Computed values

[r²SCAN] InGaZnO4 (amorphous, low density, 4.75 g/cm³), O atom (bonded to 2 Ga and 1 Zn; to 1 In, 1 Ga and 1 Zn without the defect; 2.14 Å from the defect) at an O vacancy (charge +2; the missing O was bonded to 2 In, 1 Ga and 1 Zn; nearest metals Ga at 2.1 Å, In at 2.2 Å, In at 2.7 Å, Zn at 2.9 Å and Ga at 3.1 Å) (remark: not checked against measurements; a learned potential made the glass; includes a lasting rearrangement of the glass; without the cell's charged background, about 0.2 eV higher per unit of positive charge; with the core hole its sign may differ): O 1s BE shift (initial state only) vs. mean O BE of the defect-free film = 0.13 eV, ΔEB(O 1s, initial state) with respect to the same site in the defect-free cell = 0.55 eV